Computed values

We ran PBE0-D3(BJ)//ωB97X-D3(BJ) on the gas-phase dissociative electron attachment e⁻ + Ga(OEt) → Ga + OEt⁻ (remark: not checked against measurements) and found that its thermochemical threshold energy at 0 K is 2.41 eV.
We ran HISS on a Rh$_\text{Al}$ center in alpha-aluminum(III) oxide [No. 167] (spin state with total moment 2 μB for defect charge +2 and 1 μB for defect charge +1) (remark: such values missed their lab check) and found that its vertical emission energy if radiative (electron capture at charge +2) is 7.83 eV and its vertical photoionization energy (hole release from charge +2) is 1.62 eV.
When a C atom (bonded to H and 2 C, and to Ru of the surface; one of 4 alike) of intact adsorbed MgCp2 on clean Ru(0001) (adsorption density 0.99 nm⁻²) is calculated with r2SCAN+rVV10 (remark: partly dissociated, with a bond stretched by over 18%), the bond length C-H is 1.08 Å, the shortest bond length C-C is 1.42 Å, the longest bond length C-C is 1.46 Å, the bond length C-Ru (to the surface) is 2.37 Å and the height above the adsorbate-free surface's top heavy atom is 2.4 Å.
We ran HSE06 hybrid DFT on S on Si's site next to interstitial O in diamond cubic Si [Fd-3m] (charge +1, spin 1/2, about C1 symmetry, nucleus: O with 2 Si at 1.60 to 1.64 Å, part of the defect, 3.88 Å from the atom with the most spin) and found that its principal ¹⁷O hyperfine value (smallest in size) is -0.06 MHz, its principal ¹⁷O hyperfine value (middle in size) is 0.11 MHz, its principal ¹⁷O hyperfine value (largest in size) is -1.42 MHz and its core-polarization part of the isotropic ¹⁷O hyperfine coupling is 0.31 MHz.